Simulation summary

| crystal | system | theory | remark | result |
|---|---|---|---|---|
| adsorbed Ru(acac)2(CO)2 → adsorbed Ru(acac)(CO)2 + adsorbed acac on Ru(0001) pre-covered by Si at 12.6 nm⁻² | 1.59 nm² cell, acac: acetylacetonate | harmonic transition-state theory on RPBE//rev-vdW-DF2 | the layer has a lower arrangement that the search missed; the search may have missed a lower arrangement of the layer; the path may rise further; only an estimate, as no saddle converged; may be too fast, as any rise to the separated fragments isn't counted | log10 of the fraction of gas-phase collisions with the surface that lead to reaction at 300 °C -28.4 |
| Al_Zr near the a-ZrO2/a-Al2O3 interface | 4.7 Å into the amorphous ZrO2 from interface 1, at a site bonded to 6 O | HISS | one site in one model; a metastable level in HSE06; the same calculation in HSE06 missed its lab check | E(0/-1) − EV, with EV of amorphous ZrO2 1.26 eV |